DFT results

| Formula | Case | Functional | net Bader charge on Ge in the ground state [e] | Shift in the QTAIM atomic charge of Ge from its value in the defect-free crystal [e] |
|---|---|---|---|---|
| Ge-I | substitutional yttrium dopant, at the measured lattice, charge -1, atom: Ge with 3 Ge at 2.44 to 2.46 Å and 1 Y at 2.81 Å, 2.8 Å from the defect | r2SCAN | -0.33 | -0.33 |